In the lab, HgTe (F-43m) shows a formation enthalpy of -7.6 kcal/mol, or -0.165 eV/atom (298 K).
Q: What does DFT-PBE give for cubic HgTe (space group F-43m)?
A: The enthalpy of formation is -0.2 eV atom⁻¹.

Task: estimate the DFT-r2SCAN result for face-centered cubic Ac(111) surface.
Answer: γ_surf 0.6 J m⁻²

Q: What does VASP (PBEsol with hybrid band edges) give for GaSe:Zn (N_Zn = 10^20 cm⁻³, T_growth = 600 °C, anion share = 0.8)?
A: The log₁₀(p/cm⁻³) is 15.58, the acceptor energy level is 0.239 eV, the common logarithm of the compensating charge per cubic centimetre is 19.5 and the dopant supersaturation is 0.585 eV.

Q: What does DFT-r2SCAN give for tetragonal BaHo2BeO5 (barium holmium beryllium oxide) (space group P4/mbm)?
A: The cell volume per atom is 12 Å^3/atom.

Task: estimate the r2SCAN+rVV10 result for the (001) surface plane of monoclinic Hf2Bi intermetallic (space group C2/m).
Answer: WF 4.4 eV

Task: estimate the r2SCAN+rVV10 result for monoclinic KCuO2H2(11-1) surface (space group P2_1/c) (remark: perhaps lowered by a distortion).
Answer: γ_surf 0.2 J m⁻²

Task: estimate the band alignment in G0W0 (on r2SCAN's bands) result for trigonal TlGeCl7(0001) surface (space group P-3).
Answer: G0W0 ionization potential 9.75 eV and electron affinity χ at the G_0W_0 level 5.07 eV

Q: What does r2SCAN+rVV10 give for rhombohedral CsBaBr3 (cesium barium bromide) (space group R3c)?
A: The enthalpy of formation is -2.3 eV atom⁻¹.

Task: estimate the CCSD(T) embedded in MP2 result for the GeH3AsH2 molecule on a single Ge dimer of the germanium (100) surface.
Answer: binding energy of the undissociated molecule 0.816 eV, ΔE‡ for H migration 0.530 eV, binding energy for dissociative adsorption 2.42 eV and energetic stabilisation on dissociation of the adsorbate 1.60 eV

Q: What does diode avalanche simulation with ionisation coefficients from HSE06-matched PBE bands and PBE phonons give for a 1.5-micrometre layer of Ga4AsP3 containing 1 × 10¹⁵ dopant atoms per cubic centimetre?
A: The V_(BR) is 67.6 V.

Q: What does HSE06+D3 give for ThAl2As2Te2 (space group P-3m1)?
A: The cell volume per atom is 29 Å^3/atom.

Q: What does DFT-r2SCAN give for monoclinic Zn2Li3SbO6 (space group C2/m)?
A: The cell volume per atom is 10 Å^3/atom.